Computed values

Within r²SCAN, N substituting for O at the (110) twin boundary in monoclinic HfO2 (most stable site, charge -1, one solute atom per 1.15 nm²) (remark: no finite-size charge correction) is found to have a shortest N-Hf distance from the solute of 2.08 Å, a shortest N-O distance from the solute of 2.60 Å, a net Bader charge of the N solute of -1.78 e and a Voronoi cell volume of the N solute of 12.4 Å3.